formula & space group & case & theory & remark & result \\
\hline
amorphous oxide of Ga and Zn in the atomic ratio 1:1 & - & O atom (bonded to 3 Ga; 2.62 Å from the defect) at an O vacancy holding one H (charge +1; as H on metal; the missing O was bonded to 3 Ga; nearest metals Ga at 1.7 Å, Ga at 2.0 Å, Ga at 2.7 Å, Zn at 3.2 Å and Zn at 3.2 Å) & LAK on r2SCAN geometries & such values missed their lab check; a learned potential made the glass & quadrupole coupling C_Q of ¹⁷O 5.75 MHz \\
fourth transition state in the aqueous cleavage of the Si-O bond of SiF3-OSiH3 (a cluster model of SiO2) by water (helped by NH4⁺) & - & 3 further explicit waters, etchant at 1 mol/L, associative path; at this point: Si-O breaks & ωB97M-V/SMD//B3LYP-D4 & - & Si-O Wiberg bond order (bond to the leaving group) 0.14; intrinsic atomic orbital charge on the central Si 2.08 e; intrinsic atomic orbital charge on the leaving O -0.89 e \\
[Hf(SO4)(H2O)7]²⁺(aq) & - & square antiprismatic, singlet, ligand bound by 1 sulfuryl O; ligand, in any protonation state: sulfate & B3LYP-D4/C-PCM with no outer waters & - & highest harmonic wavenumber 3814 cm-1 \\
isolated system of one neutral beryllium atom and one neutral technetium atom & - & lowest electronic state found, relative to the separate atoms & scalar-relativistic MP2 & not checked against measurements & interaction energy (0.8 Å apart) 80.97 eV; interaction energy (0.9 Å apart) 49.09 eV; interaction energy (1 Å apart) 30.06 eV; interaction energy (1.1 Å apart) 18.84 eV; interaction energy (1.2 Å apart) 11.54 eV; interaction energy (1.3 Å apart) 7.022 eV \\
ZrO2 in the tetragonal P42/nmc phase & - & clamped to the polar phase's (101) plane at +2% biaxial strain, in its own lowest orientation & r2SCAN+rVV10 & - & effective coordination number of Zr 6.4; mean bond length of Zr 2.151 Å; effective coordination number of O 3.2; mean bond length of O 2.151 Å \\
heavily Se-doped GaN (P6₃mc) at a doping level of 9.2×10²⁰ cm⁻³ (2.08% of N replaced) & - & periodic array of neutral dopants, at the undoped r2SCAN lattice, no spin-orbit coupling & LAK on r2SCAN geometries & not checked against measurements & dopant scattering potential for electrons (rms matrix element times cell volume, between states 0.61 Å⁻¹ apart and 1.21 eV from the band edge) 54 eV Å³ \\
SiC & #186 & P on Si's site at the Si core of the basal 90° Shockley partial, 4H polytype, Burgers vector 1/3⟨1-100⟩, line along ⟨11-20⟩, glide plane (0001), core structure: glide set, with the double-period reconstruction, one defect per 12.3 Å of line & r2SCAN meta-GGA & not checked against measurements & transition level above the bulk valence band (+1/0, at the core) 2.32 eV \\
the aqueous oxidation of the Ge-Si bond of Ge(SiH3)(OH)2-SiH3 (a cluster model of SiGe) by H2O2 with NH3 & - & 3 further explicit waters, etchant at 1 mol/L, its parts already together, multistep oxidation & r2SCAN-D4/SMD//B3LYP-D4 & this method missed its lab check; ωB97M-V's barriers for Ge and SiGe are far above those from measured etch rates & Gibbs energy barrier at 25 °C (largest rise from the reactants or any minimum reached first) 38.7 kJ/mol; log10 of the Eyring rate per bond in s⁻¹ (25 °C, 1 mol/L of preassociated etchant) 6.0 \\
Rh & - & substitutional aluminum (AlRh) & RPBE & the same calculation in PBEsol missed its lab check & isotropic principal value of the elastic dipole (positive if it expands the crystal) -0.3 eV \\
SrPd5 & #191 & r2SCAN structure & r2SCAN + spin-orbit coupling & - & mean Fermi velocity 4.41 ×10⁵ m/s \\
an isolated pair of neutral Rb and Pt atoms & - & lowest electronic state found, relative to the separate atoms & scalar-relativistic LDA & not checked against measurements; lacks spin-orbit coupling, which matters here & interaction energy (1.8 Å apart) 2.132 eV; interaction energy (2 Å apart) -1.376 eV; interaction energy (2.2 Å apart) -2.572 eV \\
D022 Al3V & #139 & r2SCAN structure & r2SCAN meta-GGA & - & mean Fermi velocity 2.68 ×10⁵ m/s \\
clean TiN(100) versus amorphous SiO2 with a surface OH density of 4.1 per nm² & - & initial uptake of tricarbonyl(trimethylenemethane)ruthenium after the inhibitor aniline (100 Pa; a layer with a one-molecule gap in each cell wherever it stays), precursor at 10 Pa & transition-state theory on r2SCAN+rVV10 (no better than guessing on published processes) & this method missed its lab check on sticking probabilities; first steps on ideal surfaces, not a film's selectivity; one patch of a glass that a learned potential made; the limits are for a further step that takes 1 s or no time; the reference surface relaxed to a lower form; the slab has a lower form; this approach missed its lab check on selectivity; uptake on TiN(100) is rough & lower limit of log10 of the uptake rate on TiN(100) over that on SiO2 (150 °C) -11.4; lower limit of log10 of the uptake rate on TiN(100) over that on SiO2 (250 °C) -11.5; lower limit of log10 of the uptake rate on TiN(100) over that on SiO2 (350 °C) -11.5; upper limit of log10 of the uptake rate on TiN(100) over that on SiO2 (150 °C) -1.3; upper limit of log10 of the uptake rate on TiN(100) over that on SiO2 (250 °C) 0.3; upper limit of log10 of the uptake rate on TiN(100) over that on SiO2 (350 °C) 2.2 \\
NiAl & Pm-3m & Fe migration by the vacancy mechanism, on Ni's site, paired with a vacancy of Ni & optB86b-vdW on r2SCAN geometries & not checked against measurements; an upper bound; activation energies built on it missed their lab check & migration barrier (in all three dimensions) 2.83 eV; top of the highest hop in which the guest moves (above the lowest guest-vacancy pair) 2.83 eV \\
perovskite SrTiO3 with 5 Ti replaced by Hf in a supercell of 8 formula units & - & one quasi-random cell, stress-free, space group P1, pseudocubic axes a ≤ b ≤ c & DFT (PBEsol) & the same calculation in PBEsol on the r2SCAN+rVV10 structure missed its lab check & optical permittivity along a 4.87; optical permittivity along b 4.98; optical permittivity along c 4.88 \\
Ta in place of one Pd atom 3.9 Å below the Pd(100) surface & - & - & RPBE on rescaled rev-vdW-DF2 geometries & the same calculation in rev-vdW-DF2 missed its lab check on pure metals & substitution energy (Ta taken from solid Ta, Pd returned to solid Pd) -3.01 eV \\